Computed values

We ran r²SCAN+U on Sr6BiFe(BO3)6 (space group R-3) and found that its μ0M is 0.15 T.
When CaRh2Si2 (space group I4/mmm) is calculated with r²SCAN, the unscreened intraband plasma energy is 4.61 eV, the lowest of the three principal unscreened plasma energies is 4.15 eV, the first (lowest) plasmon energy is 15.46 eV, the plasmonic FOM (−Re ε/Im ε) at 633 nm is 0.06, the solar-weighted absorptance of an optically thick sample is 44 % and the daylight transmittance of a 10 nm film is 32 %.
When MgCoTeO6 (space group P312) is calculated with r²SCAN+U, the effective mass of electrons is 4.70 m_0.
We ran r²SCAN on LaPt2 (space group Cmcm) and found that its electronic density of states N(EF) with SO coupling is 0.42 per eV per atom and its atomization energy per atom with SOC is 5.81 eV atom⁻¹.